- Fe₂Co₅Ge (Pbam), (100) surface plane, 9.7 Å film: DFT-PBEsol net magnetic moment 1.46 μB per atom
- Sc₆PdSi₂ (P6̄2m), (101̄0) surface plane, 6.3 Å film: DFT-HSE06 (remark: doubtful: it includes the strain energy of another functional's geometry) surface energy 1.22 J/m²
- α-MoB₂: TPSS density of states within about 0.4 eV of the Fermi level 0.500 states/eV per atom
- Au₂Ag₃ (I4/mmm), Li on the Ag site (LiAg) (next to 8 Ag and 4 Au), 1 in 15: r2SCAN+SOC (remark: doubtful: it includes the strain energy of another functional's geometry) substitution energy -0.73 eV
- WNi₂, (110) slab, about 11 Å thick ({111} on the underlying cubic axes), with Fe for the outermost Ni: DFT-r2SCAN density of states within about 0.2 eV of the Fermi level 0.744 states/eV per atom, spin polarisation near the Fermi level -21.58 %, largest spin moment on one atom 2.589 μB
- TlInF₃ (C2/m), (110) surface plane, 8.4 Å film: DFT-PBEsol surface energy 0.19 J/m²
- La₂Co₅IrRh₄ (C2/m): DFT-PBEsol volume 15.4 Å³ per atom
- LaHfNbN₃ (P2₁/m), (100) surface plane, 11.1 Å film: vdW-DF-C09 (remark: doubtful: it includes the strain energy of another functional's geometry) surface energy 2.59 J/m²
- Ta₅Nb₄Pt (P4/mmm), (110) surface plane, 9.3 Å film: DFT-r2SCAN density of states within about 0.2 eV of the Fermi level 0.982 states/eV per atom
- CrRu3 (P-6m2): PBEsol+DMFT largest lasting moment of a d shell in the paramagnet 0.487 μB, largest instantaneous moment of a d shell 2.140 μB
- Ru₂CoAl₃ (P4/mmm), (101) surface plane, 5.6 Å film: PBEsol+DMFT calculated band gap 0.00 eV
- Ga3Al5N7P (P3m1), Er substituting for Al (site 2 of 5), 1 in 15: DFT-PBEsol lattice constant a 3.235 Å, lattice constant c 21.19 Å, mean distance from the doped site to its 4 nearest neighbours 2.230 Å, change in volume per atom 2.117 %
- Zn₂In₃AlO₈ (R3̄m), Pb on the In site (PbIn), 1 in 6: DFT-HSE06 calculated widest gap near the Fermi level 1.782 eV, calculated gap between filled and empty levels 0.000 eV
- Co₂Hf₃Ge₄ (C2/m): DFT-HSE06 calculated band gap 0.00 eV
- LaCuO₃ (Imma): DFT-r2SCAN lattice constant a 5.417 Å, lattice constant b 7.678 Å, lattice constant c 5.506 Å
- FrIBrCl (R3m), Te on the I site (TeI), 1 in 8: DFT-PBEsol net spin moment of the cell 1 μB, largest spin moment on one atom 0.364 μB